| crystal | space group | functional | result |
|---|---|---|---|
| Zn₃S₂Te | P3m1, no. 156 | PET-MAD-S 1.6 (machine-learned potential) | elastic stiffness constant C44 27.25 GPa; VRH Poisson's ratio 0.288; longitudinal sound velocity v_l (polycrystalline) 4.670 km/s; polycrystalline transverse sound velocity 2.549 km/s; Debye characteristic temperature from elastic data 300.1 K |
| HgCd₅S₃Se₃ | P3m1, no. 156 | PET-OMat-S+D3(BJ) (machine-learned potential) | elastic stiffness constant C44 12.49 GPa; VRH Poisson's ratio 0.375; longitudinal sound velocity v_l (polycrystalline) 3.597 km/s; polycrystalline transverse sound velocity 1.611 km/s; Debye characteristic temperature from elastic data 180.2 K |
| Ag₂ZrP₂ | P-3m1, no. 164 | PET-OMat-S (machine-learned potential) | elastic stiffness constant C44 52.77 GPa; VRH Poisson's ratio 0.310; longitudinal sound velocity v_l (polycrystalline) 4.923 km/s; polycrystalline transverse sound velocity 2.582 km/s; Debye characteristic temperature from elastic data 324.7 K |
| Cs2Rb2CdP2 | R-3m | PET-MAD-S 1.6 (machine-learned potential) | elastic stiffness constant C44 4.85 GPa; VRH Poisson's ratio 0.339; longitudinal sound velocity v_l (polycrystalline) 2.517 km/s; polycrystalline transverse sound velocity 1.241 km/s; Debye characteristic temperature from elastic data 118.2 K |
| AgAsN2 | I-42d | optB88-vdW | elastic stiffness constant C44 48.37 GPa; maximum zone-centre vibrational frequency of the computational cell 713.9 cm-1; VRH Poisson's ratio 0.349; longitudinal sound velocity v_l (polycrystalline) 5.137 km/s; polycrystalline transverse sound velocity 2.475 km/s; Debye characteristic temperature from elastic data 348.3 K |
| LaCo₂SnSi | I4mm, no. 107 | PET-OMat-S (machine-learned potential) | elastic stiffness constant C44 70.04 GPa; VRH Poisson's ratio 0.283; longitudinal sound velocity v_l (polycrystalline) 4.695 km/s; polycrystalline transverse sound velocity 2.582 km/s; Debye characteristic temperature from elastic data 324.4 K |
| HfZn₃ | Pm-3m, no. 221 | HISS | elastic stiffness constant C44 86.84 GPa; VRH Poisson's ratio 0.366; longitudinal sound velocity v_l (polycrystalline) 3.950 km/s; polycrystalline transverse sound velocity 1.814 km/s; Debye characteristic temperature from elastic data 239.7 K |
| LaPtNiGa | R3m, no. 160 | PET-OMat-S (machine-learned potential) | elastic stiffness constant C44 21.11 GPa; VRH Poisson's ratio 0.344; longitudinal sound velocity v_l (polycrystalline) 3.612 km/s; polycrystalline transverse sound velocity 1.759 km/s; Debye characteristic temperature from elastic data 216.8 K |
| PtAlSi | F-43m, no. 216 | DFT (PBEsol) | elastic stiffness constant C44 53.54 GPa; isotropically averaged Drude plasma energy 7.123 eV; direction-averaged ρλ 10.02 10⁻¹⁶ Ω m²; VRH Poisson's ratio 0.385; longitudinal sound velocity v_l (polycrystalline) 4.984 km/s; polycrystalline transverse sound velocity 2.158 km/s |
| MnAlSi | I4mm, no. 107 | PET-OMat-S (machine-learned potential) | elastic stiffness constant C44 182.7 GPa; VRH Poisson's ratio 0.206; longitudinal sound velocity v_l (polycrystalline) 8.393 km/s; polycrystalline transverse sound velocity 5.106 km/s; Debye characteristic temperature from elastic data 730.1 K |
| CsScSe₂ | R-3m, no. 166 | SevenNet-l3i5 (machine-learned potential) | elastic stiffness constant C44 18.92 GPa; VRH Poisson's ratio 0.276; longitudinal sound velocity v_l (polycrystalline) 3.662 km/s; polycrystalline transverse sound velocity 2.037 km/s; Debye characteristic temperature from elastic data 218.0 K |
| HfTiPd | P4/nmm, no. 129 | MACE-MPA-0 (machine-learned potential) | elastic stiffness constant C44 62.65 GPa; VRH Poisson's ratio 0.342; longitudinal sound velocity v_l (polycrystalline) 4.359 km/s; polycrystalline transverse sound velocity 2.138 km/s; Debye characteristic temperature from elastic data 273.6 K |
| Mg₃TiRh₄ | P4/mmm, no. 123 | MACE-MPA-0 (machine-learned potential) | elastic stiffness constant C44 71.13 GPa; VRH Poisson's ratio 0.295; longitudinal sound velocity v_l (polycrystalline) 5.453 km/s; polycrystalline transverse sound velocity 2.940 km/s; Debye characteristic temperature from elastic data 396.2 K |
| W₄SiC₂P | P-6m2, no. 187 | PET-OMAD-S (machine-learned potential) | elastic stiffness constant C44 157.1 GPa; VRH Poisson's ratio 0.343; longitudinal sound velocity v_l (polycrystalline) 5.032 km/s; polycrystalline transverse sound velocity 2.462 km/s; Debye characteristic temperature from elastic data 353.7 K |
| NaBeAs | P-6m2, no. 187 | PET-OMAD-S (machine-learned potential) | elastic stiffness constant C44 11.84 GPa; VRH Poisson's ratio 0.212 |
| In₃Ga₄P₇ | R3m, no. 160 | PET-OMat-S+D3(BJ) (machine-learned potential) | elastic stiffness constant C44 33.17 GPa; VRH Poisson's ratio 0.278; empirical-model Hv 5.698 GPa; longitudinal sound velocity v_l (polycrystalline) 5.258 km/s; polycrystalline transverse sound velocity 2.916 km/s; Debye characteristic temperature from elastic data 342.8 K |